DFT results

harmonic transition-state theory on rev-vdW-DF2 predicts that CH3CO(ads) → CH2CO(ads) + H(ads) on the Ir(111) surface (remark: this method missed its lab check on barriers) has a base-10 logarithm of the forward reaction rate constant in s⁻¹ at 200 °C of 3.2, a base-10 logarithm of the forward reaction rate constant in s⁻¹ at 300 °C of 4.7, a base-10 logarithm of the forward reaction rate constant in s⁻¹ at 400 °C of 5.8 and a log10 of the reverse rate constant in s⁻¹ at 300 °C, per site at unit coverages of 6.7.